According to DFT (PBEsol), wurtzite aluminium arsenide ((10-10) biaxial strain, ε = +3.6%) has a lowest optical-branch frequency at the BZ center (negative for an imaginary mode) of 72.11 cm⁻¹.